Relaxed structures from a DFT study of the reaction O-H* + Sb(NMe2)3 → O-Sb(NMe2)2* + HNMe2 (first ligand exchange) on hydroxylated α-Al2O3(0001), with 15.3 bridging OH per nm²

They can include metastable forms and reference structures, such as a clean host or a free molecule. Learned potentials proposed many of the starting structures, and made any amorphous part.

A slab (Al49C6H39N3O84Sb), relaxed in r2SCAN+rVV10 with the first 35 atoms held:
182
Lattice="12.5758 0 0 -6.2879 10.891 0 0 0 27.5" pbc="T T F"
Al 0.001 0 6
Al 8.085 1.556 6
Al 3.594 3.112 6
Al -0.897 4.668 6
Al 7.187 6.224 6
Al 2.696 7.78 6
Al -1.796 9.335 6
O 11.002 0.59 6.137
O 1.299 1.069 6.137
O 3.871 1.453 6.137
O 6.511 2.146 6.137
O 9.383 2.625 6.137
O -0.621 3.009 6.137
O 2.019 3.702 6.137
O 4.892 4.181 6.137
O 7.464 4.565 6.137
O -2.472 5.258 6.137
O 0.401 5.737 6.137
O 2.972 6.121 6.137
O 5.612 6.814 6.137
O -4.091 7.293 6.137
O -1.519 7.677 6.137
O 1.121 8.369 6.137
O 3.994 8.848 6.137
O 6.565 9.233 6.137
O -3.37 9.925 6.137
O -0.498 10.404 6.137
O 2.074 10.789 6.137
Al 5.391 1.038 7.002
Al 0.899 2.594 7.002
Al 8.984 4.149 7.002
Al 4.492 5.705 7.002
Al 0.001 7.261 7.002
Al -4.491 8.817 7.002
Al 3.594 10.373 7.002
Al 2.695 0.519 7.28
Al 10.78 2.075 7.281
Al 6.289 3.631 7.28
Al 1.797 5.188 7.28
Al -2.694 6.743 7.28
Al 5.39 8.298 7.282
Al 0.9 9.854 7.281
O 4.275 0.066 8.281
O 6.789 0.559 8.278
O 9.599 0.933 8.279
O -0.215 1.62 8.282
O 2.298 2.115 8.278
O 5.107 2.489 8.279
O 7.869 3.177 8.281
O 10.382 3.671 8.278
O 0.616 4.043 8.279
O 3.377 4.731 8.278
O 5.891 5.226 8.277
O 8.699 5.6 8.279
O -1.117 6.29 8.278
O 1.397 6.784 8.274
O 4.208 7.156 8.279
O 6.971 7.846 8.28
O -3.093 8.339 8.278
O -0.284 8.713 8.278
O 2.479 9.4 8.282
O 4.992 9.893 8.28
O -4.775 10.269 8.281
Al 3.595 3.111 9.145
Al -1.795 9.334 9.149
Al 8.089 1.554 9.15
Al -0.897 4.668 9.151
Al 7.187 6.223 9.15
Al 2.694 7.777 9.156
Al 6.288 10.888 9.155
Al 5.391 1.038 9.609
Al 0.895 2.593 9.61
Al 8.982 4.15 9.611
Al 4.489 5.712 9.61
Al -0.002 7.264 9.609
Al -4.496 8.818 9.612
Al 3.593 10.368 9.615
O 2.956 6.334 10.447
O 8.361 0.123 10.463
O 11.187 0.478 10.471
O 1.115 0.968 10.471
O 3.871 1.677 10.461
O 6.695 2.035 10.467
O 9.197 2.521 10.467
O -0.62 3.232 10.467
O 2.203 3.585 10.473
O 4.705 4.079 10.465
O 7.464 4.788 10.465
O -2.289 5.144 10.469
O 0.207 5.631 10.455
O 5.804 6.701 10.464
O 8.302 7.188 10.466
O -1.521 7.901 10.463
O 1.303 8.255 10.468
O 3.805 8.738 10.471
O 6.565 9.457 10.469
O -3.186 9.813 10.468
O -0.684 10.3 10.465
Al 2.697 0.517 11.379
Al 10.781 2.074 11.387
Al 6.292 3.631 11.38
Al 1.786 5.188 11.374
Al -2.691 6.74 11.384
Al 5.388 8.296 11.408
Al 0.903 9.85 11.383
Al 12.557 0.021 11.73
Al 8.062 1.578 11.722
Al 3.576 3.127 11.712
Al -0.915 4.688 11.724
Al 7.168 6.249 11.718
Al 2.676 7.79 11.736
Al -1.818 9.353 11.72
H 3.951 5.275 12.548
O 4.222 7.342 12.532
O 6.938 0.445 12.611
H 4.844 0.589 12.637
O 9.603 1.106 12.57
O -0.419 1.547 12.633
O 2.479 1.997 12.638
O 5.119 2.662 12.562
O 7.664 3.104 12.628
O -2.04 3.557 12.613
H 8.421 3.714 12.645
O 0.629 4.235 12.578
O 3.194 4.668 12.617
O 6.043 5.119 12.62
O 8.706 5.767 12.57
O -1.319 6.212 12.626
O 1.537 6.662 12.594
H -0.563 6.825 12.642
O 6.774 7.768 12.63
O -2.94 8.222 12.612
H 7.527 8.383 12.65
O -0.278 8.882 12.572
O 2.265 9.324 12.623
O 5.137 9.791 12.608
H 3.031 9.922 12.644
O -4.76 10.443 12.571
O -2.209 10.879 12.627
H 0.323 2.175 12.65
H 7.347 0.152 13.429
H 2.966 1.647 13.391
H -1.631 3.268 13.433
H 6.474 4.798 13.417
H -2.531 7.931 13.43
H 5.473 9.464 13.445
H 9.767 1.374 13.474
H 5.27 2.921 13.472
H 0.79 4.584 13.463
H 8.869 6.043 13.471
H 1.801 6.345 13.463
H 4.378 7.08 13.454
H -0.122 9.166 13.472
H -4.605 10.717 13.474
H 1.495 2.869 14.658
H 3.664 8.644 14.937
H 2.284 7.582 15.051
H 5.94 7.755 15.194
H -0.008 3.479 15.348
N 4.158 6.644 15.292
C 1.08 3.449 15.484
Sb 3.691 4.654 15.539
N 1.608 4.822 15.475
C 3.266 7.778 15.479
H 6.157 6.07 15.639
C 5.502 6.936 15.776
H 1.271 2.927 16.436
H -0.105 5.597 16.389
H 3.146 8.069 16.533
C 0.975 5.549 16.573
H 1.346 6.569 16.644
H 5.523 7.207 16.842
H 4.719 2.625 17.382
H 1.126 5.057 17.546
N 3.964 4.573 17.56
H 3.36 6.522 18.022
C 4.524 3.379 18.149
C 3.746 5.63 18.514
H 5.475 3.587 18.662
H 3.846 2.928 18.89
H 4.681 5.907 19.026
H 3.024 5.34 19.293

A slab (Al49C6H39N3O84Sb), relaxed in r2SCAN+rVV10 with the first 35 atoms held:
182
Lattice="12.5758 0 0 -6.2879 10.891 0 0 0 27.5" pbc="T T F"
Al 0.001 0 6
Al 8.085 1.556 6
Al 3.594 3.112 6
Al -0.897 4.668 6
Al 7.187 6.224 6
Al 2.696 7.78 6
Al -1.796 9.335 6
O 11.002 0.59 6.137
O 1.299 1.069 6.137
O 3.871 1.453 6.137
O 6.511 2.146 6.137
O 9.383 2.625 6.137
O -0.621 3.009 6.137
O 2.019 3.702 6.137
O 4.892 4.181 6.137
O 7.464 4.565 6.137
O -2.472 5.258 6.137
O 0.401 5.737 6.137
O 2.972 6.121 6.137
O 5.612 6.814 6.137
O -4.091 7.293 6.137
O -1.519 7.677 6.137
O 1.121 8.369 6.137
O 3.994 8.848 6.137
O 6.565 9.233 6.137
O -3.37 9.925 6.137
O -0.498 10.404 6.137
O 2.074 10.789 6.137
Al 5.391 1.038 7.002
Al 0.899 2.594 7.002
Al 8.984 4.149 7.002
Al 4.492 5.705 7.002
Al 0.001 7.261 7.002
Al -4.491 8.817 7.002
Al 3.594 10.373 7.002
Al 2.695 0.519 7.28
Al 10.78 2.075 7.281
Al 6.289 3.631 7.28
Al 1.797 5.187 7.282
Al -2.694 6.742 7.281
Al 5.39 8.298 7.28
Al 0.899 9.854 7.28
O 4.275 0.065 8.279
O 6.789 0.56 8.278
O 9.598 0.933 8.279
O -0.216 1.622 8.28
O 2.297 2.116 8.28
O 5.107 2.489 8.279
O 7.868 3.177 8.281
O 10.382 3.671 8.278
O 0.615 4.044 8.281
O 3.376 4.731 8.28
O 5.89 5.226 8.277
O 8.699 5.601 8.279
O -1.115 6.288 8.281
O 1.398 6.782 8.277
O 4.208 7.156 8.277
O 6.97 7.845 8.28
O -3.092 8.338 8.278
O -0.284 8.712 8.277
O 2.479 9.4 8.279
O 4.993 9.894 8.277
O -4.775 10.269 8.279
Al 0.001 -0.001 9.15
Al 2.695 7.776 9.149
Al -1.793 9.333 9.147
Al 8.087 1.555 9.15
Al 3.594 3.111 9.151
Al -0.897 4.666 9.154
Al 7.186 6.222 9.15
Al 5.389 1.039 9.609
Al 0.896 2.598 9.614
Al 8.981 4.151 9.611
Al 4.485 5.707 9.612
Al -0.001 7.258 9.613
Al -4.494 8.816 9.61
Al 3.59 10.372 9.61
O 8.36 0.121 10.464
O 11.185 0.476 10.467
O 1.114 0.967 10.467
O 3.871 1.677 10.461
O 6.694 2.034 10.469
O 9.195 2.52 10.465
O -0.625 3.231 10.464
O 2.199 3.588 10.483
O 4.706 4.077 10.467
O 7.462 4.788 10.464
O -2.29 5.145 10.469
O 0.212 5.63 10.469
O 2.966 6.34 10.458
O 5.799 6.7 10.465
O 8.299 7.188 10.466
O -1.52 7.9 10.463
O 1.303 8.262 10.462
O 3.806 8.744 10.462
O 6.565 9.457 10.464
O -3.187 9.813 10.466
O -0.684 10.3 10.463
Al 2.698 0.517 11.377
Al 10.777 2.072 11.384
Al 6.291 3.63 11.388
Al 1.788 5.189 11.418
Al -2.693 6.739 11.386
Al 5.39 8.297 11.384
Al 0.9 9.85 11.384
Al 12.555 0.02 11.721
Al 8.061 1.576 11.721
Al 3.576 3.134 11.718
Al -0.919 4.686 11.726
Al 7.164 6.245 11.722
Al 2.671 7.792 11.715
Al -1.82 9.351 11.714
O 4.222 7.315 12.543
O 6.941 0.44 12.613
H 4.839 0.59 12.636
O 9.601 1.097 12.569
O -0.427 1.543 12.619
O 2.482 1.987 12.631
H 0.307 2.18 12.637
O 5.116 2.658 12.571
O 7.665 3.097 12.629
O -2.05 3.554 12.611
H 8.421 3.709 12.648
O 0.609 4.219 12.596
O 3.176 4.65 12.635
O 6.044 5.111 12.617
H 3.918 5.28 12.648
O 8.705 5.768 12.569
O -1.322 6.211 12.63
O 1.555 6.669 12.596
O 6.765 7.766 12.63
O -2.943 8.223 12.61
O -0.282 8.886 12.574
O 2.276 9.317 12.63
O 5.143 9.778 12.612
H 3.031 9.93 12.644
O -4.765 10.44 12.568
O -2.21 10.875 12.624
H -0.56 6.816 12.652
H 7.519 8.379 12.651
H 7.354 0.153 13.432
H 2.974 1.646 13.384
H -1.648 3.284 13.44
H 6.455 4.817 13.433
H -2.534 7.933 13.429
H 5.543 9.479 13.433
H 9.767 1.376 13.469
H 5.267 2.94 13.473
H 0.693 4.48 13.523
H 8.869 6.04 13.471
H 1.935 6.474 13.469
H 4.378 7.538 13.459
H -0.16 9.21 13.465
H -4.603 10.715 13.47
H 1.361 2.407 14.582
H 1.138 8.165 14.873
H 3.446 8.477 15.081
H -0.264 2.446 15.239
H 0.367 6.611 15.194
N 2.456 6.66 15.414
C 0.781 2.688 15.46
C 1.151 7.289 15.532
H 4.508 7.123 15.554
N 0.914 4.12 15.72
C 3.53 7.589 15.723
Sb 2.906 4.702 15.815
H 1.083 2.063 16.318
H 0.919 7.63 16.554
H -0.954 4.255 16.656
H 3.516 7.936 16.768
C 0.098 4.471 16.875
H 0.178 5.53 17.114
H 4.501 3.284 17.827
H 0.374 3.899 17.775
N 3.201 4.928 17.82
H 2.009 6.622 18.101
C 4.008 3.963 18.529
C 2.563 5.888 18.685
H 4.793 4.457 19.12
H 3.415 3.349 19.223
H 3.31 6.432 19.283
H 1.86 5.417 19.39

A slab (Al49C6H39N3O84Sb), relaxed in r2SCAN+rVV10 with the first 35 atoms held:
182
Lattice="12.5758 0 0 -6.2879 10.891 0 0 0 27.5" pbc="T T F"
Al 0.001 0 6
Al 8.085 1.556 6
Al 3.594 3.112 6
Al -0.897 4.668 6
Al 7.187 6.224 6
Al 2.696 7.78 6
Al -1.796 9.335 6
O 11.002 0.59 6.137
O 1.299 1.069 6.137
O 3.871 1.453 6.137
O 6.511 2.146 6.137
O 9.383 2.625 6.137
O -0.621 3.009 6.137
O 2.019 3.702 6.137
O 4.892 4.181 6.137
O 7.464 4.565 6.137
O -2.472 5.258 6.137
O 0.401 5.737 6.137
O 2.972 6.121 6.137
O 5.612 6.814 6.137
O -4.091 7.293 6.137
O -1.519 7.677 6.137
O 1.121 8.369 6.137
O 3.994 8.848 6.137
O 6.565 9.233 6.137
O -3.37 9.925 6.137
O -0.498 10.404 6.137
O 2.074 10.789 6.137
Al 5.391 1.038 7.002
Al 0.899 2.594 7.002
Al 8.984 4.149 7.002
Al 4.492 5.705 7.002
Al 0.001 7.261 7.002
Al -4.491 8.817 7.002
Al 3.594 10.373 7.002
Al 2.696 0.519 7.281
Al 10.78 2.075 7.281
Al 6.289 3.63 7.281
Al 1.797 5.187 7.28
Al -2.694 6.743 7.28
Al 5.39 8.299 7.281
Al 0.899 9.854 7.281
O 4.275 0.065 8.281
O 6.789 0.559 8.28
O 9.598 0.933 8.281
O -0.216 1.621 8.282
O 2.297 2.115 8.279
O 5.107 2.488 8.28
O 7.869 3.176 8.282
O 10.382 3.67 8.279
O 0.615 4.042 8.278
O 3.377 4.732 8.281
O 5.891 5.226 8.278
O 8.699 5.6 8.279
O -1.116 6.288 8.275
O 1.399 6.782 8.276
O 4.208 7.156 8.279
O 6.969 7.845 8.28
O -3.094 8.34 8.277
O -0.284 8.713 8.275
O 2.481 9.403 8.278
O 4.993 9.895 8.278
O -4.775 10.269 8.28
Al -0.896 4.668 9.148
Al 7.187 6.222 9.149
Al 0.001 -0.001 9.151
Al 8.086 1.552 9.155
Al 3.595 3.11 9.151
Al 2.695 7.781 9.151
Al -1.794 9.332 9.151
Al 5.388 1.036 9.613
Al 0.896 2.595 9.612
Al 8.98 4.147 9.61
Al 4.487 5.706 9.611
Al 0.002 7.263 9.609
Al -4.493 8.819 9.609
Al 3.589 10.373 9.613
O -1.525 7.896 10.45
O 8.361 0.118 10.471
O 11.186 0.477 10.471
O 1.112 0.966 10.468
O 3.869 1.679 10.464
O 6.695 2.032 10.472
O 9.197 2.52 10.47
O -0.623 3.23 10.468
O 2.201 3.59 10.471
O 4.707 4.077 10.467
O 7.463 4.787 10.465
O -2.291 5.143 10.468
O 0.207 5.625 10.453
O 2.97 6.343 10.46
O 5.799 6.699 10.466
O 8.296 7.188 10.463
O 1.311 8.266 10.454
O 3.808 8.745 10.466
O 6.565 9.457 10.464
O -3.188 9.812 10.471
O -0.686 10.297 10.468
Al 2.697 0.519 11.383
Al 10.78 2.073 11.388
Al 6.291 3.628 11.385
Al 1.793 5.189 11.39
Al -2.695 6.743 11.369
Al 5.391 8.296 11.378
Al 0.895 9.845 11.401
Al 12.554 0.02 11.723
Al 8.063 1.57 11.729
Al 3.571 3.138 11.723
Al -0.919 4.687 11.718
Al 7.166 6.243 11.721
Al 2.671 7.79 11.722
Al -1.812 9.355 11.724
O 1.514 6.673 12.546
O 4.225 7.317 12.548
O 6.938 0.443 12.614
H 4.831 0.597 12.638
O 9.608 1.1 12.573
O -0.421 1.542 12.633
O 2.45 2.002 12.618
O 5.113 2.656 12.57
O 7.664 3.096 12.632
O -2.042 3.559 12.617
H 8.42 3.708 12.649
O 0.615 4.219 12.583
O 3.167 4.654 12.631
O 6.049 5.109 12.619
H 3.902 5.289 12.649
O 8.713 5.77 12.566
O -1.303 6.225 12.619
H -0.543 6.834 12.563
O 6.767 7.765 12.629
O -2.936 8.216 12.609
H 7.521 8.379 12.649
O -0.276 8.889 12.551
O 2.279 9.309 12.644
O 5.146 9.775 12.616
O -4.768 10.436 12.573
O -2.22 10.884 12.625
H 0.332 2.158 12.655
H 3.034 9.923 12.656
H 7.309 0.111 13.435
H 2.872 1.701 13.426
H -1.626 3.268 13.432
H 6.471 4.809 13.428
H -2.488 7.889 13.393
H 5.564 9.475 13.427
H 9.771 1.37 13.476
H 5.288 2.926 13.471
H 0.791 4.548 13.466
H 8.872 6.048 13.468
H 1.597 6.438 13.484
H 4.396 7.576 13.452
H -0.109 8.889 13.507
H -4.612 10.724 13.472
H 2.606 7.849 14.933
H -1.726 10.131 14.936
H 3.535 6.347 14.953
H 2.535 4.283 15.19
H -2.388 8.544 15.307
N 1.521 6.103 15.382
C 2.738 6.903 15.461
N -0.275 8.702 15.485
C -1.626 9.269 15.604
H 0.567 10.611 15.582
H 0.874 4.128 15.779
C 1.781 4.739 15.842
Sb -0.348 6.71 16.033
H 1.696 9.307 15.957
C 0.668 9.639 16.082
H 3.074 7.095 16.49
H -1.853 9.581 16.634
H 2.139 4.698 16.882
H 0.473 9.809 17.152
N -0.038 6.892 18.045
H 1.747 7.994 17.991
H -1.715 5.684 18.42
C 1.192 7.339 18.659
C -0.816 6.045 18.925
H 1.851 6.501 18.94
H -0.25 5.166 19.275
H 0.98 7.906 19.576
H -1.138 6.602 19.815

A slab (Al49C6H39N3O84Sb), relaxed in r2SCAN+rVV10 with the first 35 atoms held:
182
Lattice="12.5758 0 0 -6.2879 10.891 0 0 0 27.5" pbc="T T F"
Al 0.001 0 6
Al 8.085 1.556 6
Al 3.594 3.112 6
Al -0.897 4.668 6
Al 7.187 6.224 6
Al 2.696 7.78 6
Al -1.796 9.335 6
O 11.002 0.59 6.137
O 1.299 1.069 6.137
O 3.871 1.453 6.137
O 6.511 2.146 6.137
O 9.383 2.625 6.137
O -0.621 3.009 6.137
O 2.019 3.702 6.137
O 4.892 4.181 6.137
O 7.464 4.565 6.137
O -2.472 5.258 6.137
O 0.401 5.737 6.137
O 2.972 6.121 6.137
O 5.612 6.814 6.137
O -4.091 7.293 6.137
O -1.519 7.677 6.137
O 1.121 8.369 6.137
O 3.994 8.848 6.137
O 6.565 9.233 6.137
O -3.37 9.925 6.137
O -0.498 10.404 6.137
O 2.074 10.788 6.137
Al 5.39 1.038 7.002
Al 0.899 2.594 7.002
Al 8.984 4.149 7.002
Al 4.492 5.705 7.002
Al 0.001 7.261 7.002
Al -4.49 8.817 7.002
Al 3.594 10.373 7.002
Al 2.696 0.519 7.28
Al 10.78 2.075 7.281
Al 6.289 3.631 7.28
Al 1.798 5.187 7.281
Al -2.694 6.742 7.282
Al 5.39 8.298 7.281
Al 0.899 9.854 7.281
O 4.274 0.066 8.279
O 6.789 0.56 8.276
O 9.597 0.933 8.279
O -0.216 1.622 8.28
O 2.298 2.116 8.278
O 5.106 2.489 8.278
O 7.869 3.177 8.281
O 10.382 3.671 8.279
O 0.615 4.045 8.279
O 3.377 4.733 8.28
O 5.891 5.227 8.278
O 8.7 5.6 8.28
O -1.114 6.288 8.28
O 1.4 6.782 8.277
O 4.208 7.156 8.278
O 6.971 7.845 8.282
O -3.093 8.34 8.279
O -0.283 8.711 8.278
O 2.479 9.4 8.281
O 4.993 9.894 8.279
O -4.775 10.268 8.278
Al 0.002 -0.001 9.147
Al 3.596 3.11 9.149
Al 8.085 1.555 9.152
Al -0.897 4.667 9.152
Al 7.19 6.222 9.153
Al 2.696 7.777 9.15
Al -1.794 9.335 9.151
Al 5.388 1.037 9.611
Al 0.896 2.596 9.61
Al 8.982 4.151 9.613
Al 4.491 5.706 9.609
Al -0.004 7.262 9.612
Al -4.491 8.815 9.612
Al 3.587 10.373 9.612
O 8.357 0.119 10.465
O 11.185 0.479 10.467
O 1.113 0.969 10.465
O 3.87 1.676 10.465
O 6.694 2.035 10.467
O 9.196 2.52 10.467
O -0.622 3.233 10.464
O 2.205 3.588 10.469
O 4.707 4.076 10.465
O 7.464 4.787 10.466
O -2.287 5.146 10.471
O 0.216 5.631 10.463
O 2.974 6.344 10.46
O 5.797 6.7 10.468
O 8.298 7.184 10.467
O -1.526 7.896 10.459
O 1.305 8.254 10.469
O 3.809 8.744 10.465
O 6.568 9.459 10.468
O -3.193 9.816 10.471
O -0.689 10.298 10.455
Al 2.698 0.516 11.383
Al 10.778 2.076 11.386
Al 6.291 3.628 11.386
Al 1.8 5.185 11.379
Al -2.692 6.742 11.402
Al 5.392 8.296 11.384
Al 0.888 9.847 11.396
Al 12.55 0.023 11.713
Al 8.061 1.571 11.724
Al 3.574 3.133 11.72
Al -0.917 4.691 11.722
Al 7.167 6.241 11.723
Al 2.674 7.801 11.72
Al -1.815 9.34 11.719
O 6.923 0.448 12.597
H 4.843 0.582 12.636
O 9.603 1.097 12.57
O -0.422 1.544 12.627
O 2.466 1.995 12.626
H 0.32 2.172 12.644
O 5.114 2.658 12.572
O 7.664 3.095 12.631
O -2.042 3.555 12.611
O 0.625 4.206 12.566
O 3.175 4.654 12.627
O 6.044 5.109 12.614
H 3.93 5.267 12.646
O 8.705 5.766 12.579
O -1.318 6.206 12.631
O 1.561 6.657 12.61
O 4.216 7.324 12.57
O 6.766 7.767 12.622
O -2.951 8.223 12.598
H 7.533 8.365 12.636
O -0.279 8.892 12.566
O 2.276 9.321 12.63
O 5.146 9.778 12.612
H 3.026 9.941 12.646
O -4.78 10.471 12.603
O -2.209 10.869 12.627
H 8.418 3.708 12.652
H -0.587 6.846 12.666
H 1.586 0.046 13.438
H 7.257 0.151 13.446
H 2.915 1.708 13.426
H -1.641 3.267 13.434
H 6.459 4.816 13.429
H 1.992 6.339 13.408
H 5.568 9.488 13.425
H 9.763 1.366 13.474
H 5.272 2.942 13.472
H 0.788 4.483 13.468
H 8.903 6.041 13.474
H 4.377 7.605 13.47
H -2.658 8.023 13.5
H -0.174 9.211 13.478
H -4.454 9.183 14.641
H 1.276 8.008 14.792
H -0.376 7.457 15.049
H 7.876 7.522 15.138
H 1.918 10.232 15.18
C 0.404 8.106 15.447
C -4.257 8.476 15.446
N -0.028 9.497 15.412
N -2.815 8.318 15.644
H 7.009 0.557 15.687
C 1.036 10.407 15.811
Sb -1.907 10.176 15.873
H -2.987 6.378 16.416
H -4.783 8.802 16.359
H 0.688 7.76 16.453
C -2.583 7.354 16.713
H -1.521 7.228 16.911
H 1.346 10.279 16.86
H -3.073 7.645 17.655
N -1.648 10.294 17.891
H 3.193 0.915 18.002
H -0.151 8.85 18.081
C 3.768 0.26 18.662
C -0.817 9.444 18.705
H 4.345 0.901 19.345
H -1.402 8.75 19.329
H -3.237 10.583 19.274
H -0.192 10.045 19.382

A slab (Al49H21O84), relaxed in r2SCAN+rVV10 with the first 35 atoms held:
154
Lattice="12.5758 0 0 -6.2879 10.891 0 0 0 27.5" pbc="T T F"
Al 0.001 0 6
Al 8.085 1.556 6
Al 3.594 3.112 6
Al -0.897 4.668 6
Al 7.187 6.224 6
Al 2.696 7.78 6
Al -1.796 9.335 6
O 11.002 0.59 6.137
O 1.299 1.069 6.137
O 3.871 1.453 6.137
O 6.511 2.146 6.137
O 9.383 2.625 6.137
O -0.621 3.009 6.137
O 2.019 3.702 6.137
O 4.892 4.181 6.137
O 7.464 4.565 6.137
O -2.472 5.258 6.137
O 0.401 5.737 6.137
O 2.972 6.121 6.137
O 5.612 6.814 6.137
O -4.091 7.293 6.137
O -1.519 7.677 6.137
O 1.121 8.369 6.137
O 3.994 8.848 6.137
O 6.565 9.233 6.137
O -3.37 9.925 6.137
O -0.498 10.404 6.137
O 2.074 10.788 6.137
Al 5.39 1.038 7.002
Al 0.899 2.594 7.002
Al 8.984 4.149 7.002
Al 4.492 5.705 7.002
Al 0.001 7.261 7.002
Al -4.49 8.817 7.002
Al 3.594 10.373 7.002
Al 2.695 0.519 7.281
Al 10.78 2.074 7.28
Al 6.289 3.632 7.281
Al 1.798 5.187 7.281
Al -2.696 6.744 7.281
Al 5.392 8.298 7.281
Al 0.898 9.853 7.28
O 4.276 0.066 8.281
O 6.789 0.558 8.276
O 9.597 0.933 8.28
O -0.218 1.624 8.283
O 2.296 2.116 8.278
O 5.107 2.488 8.279
O 7.869 3.176 8.28
O 10.381 3.671 8.28
O 0.612 4.044 8.28
O 3.378 4.732 8.28
O 5.893 5.225 8.279
O 8.698 5.599 8.28
O -1.115 6.29 8.279
O 1.4 6.782 8.276
O 4.21 7.155 8.278
O 6.97 7.846 8.28
O -3.093 8.34 8.277
O -0.282 8.712 8.278
O 2.48 9.399 8.281
O 4.992 9.896 8.278
O -4.775 10.271 8.278
Al 8.083 1.554 9.146
Al -0.899 4.671 9.146
Al 2.699 7.774 9.149
Al 3.595 3.11 9.151
Al 7.188 6.226 9.159
Al -1.796 9.334 9.155
Al -6.285 10.89 9.152
Al 5.384 1.034 9.611
Al 0.894 2.596 9.612
Al 8.98 4.153 9.609
Al 4.497 5.703 9.613
Al -0.002 7.265 9.609
Al -4.493 8.821 9.614
Al 3.593 10.367 9.61
O 8.358 0.111 10.461
O 11.181 0.481 10.467
O 1.105 0.971 10.47
O 3.867 1.678 10.463
O 6.692 2.026 10.467
O 9.189 2.52 10.471
O -0.631 3.239 10.472
O 2.201 3.591 10.468
O 4.708 4.073 10.469
O 7.467 4.774 10.472
O -2.292 5.153 10.472
O 0.221 5.632 10.456
O 2.976 6.34 10.461
O 5.804 6.691 10.47
O 8.296 7.188 10.461
O -1.518 7.908 10.457
O 1.311 8.25 10.465
O 3.814 8.739 10.465
O 6.563 9.463 10.461
O -3.186 9.821 10.465
O -0.681 10.299 10.467
Al 2.692 0.521 11.39
Al 10.77 2.077 11.373
Al 6.292 3.623 11.39
Al 1.803 5.184 11.385
Al -2.693 6.774 11.395
Al 5.406 8.29 11.384
Al 0.9 9.833 11.387
Al 12.545 0.031 11.727
Al 8.046 1.535 11.713
Al 3.574 3.131 11.722
Al -0.908 4.71 11.706
Al 7.194 6.227 11.74
Al 2.686 7.792 11.72
Al -1.814 9.366 11.733
O 6.931 0.414 12.608
O 9.604 1.11 12.555
O -0.449 1.569 12.623
O 2.442 2.008 12.607
H 0.308 2.18 12.649
O 5.114 2.652 12.57
O 7.648 3.041 12.648
O 10.476 3.617 12.618
O 0.611 4.211 12.571
O 3.173 4.652 12.627
O 6.069 5.094 12.619
H 3.922 5.272 12.649
O 8.735 5.892 12.634
O -1.303 6.226 12.605
O 1.558 6.662 12.607
H -0.562 6.852 12.64
O 4.226 7.315 12.566
O 6.769 7.763 12.612
O -2.962 8.257 12.577
H 7.537 8.358 12.646
O -0.273 8.865 12.561
O 2.28 9.311 12.626
O 5.143 9.779 12.615
H 3.038 9.918 12.643
O -4.778 10.455 12.57
O -2.22 10.888 12.629
H 4.815 0.619 12.651
H 8.482 3.524 12.657
H 9.165 5.072 12.889
H 7.316 0.136 13.442
H 2.825 1.724 13.44
H -1.713 3.322 13.448
H 1.955 6.377 13.434
H -2.736 7.896 13.436
H 5.557 9.481 13.429
H 9.796 1.284 13.475
H 5.274 2.924 13.473
H 0.766 4.499 13.47
H 6.461 4.841 13.458
H 4.397 7.573 13.471
H -0.106 9.092 13.475
H -4.596 10.683 13.48
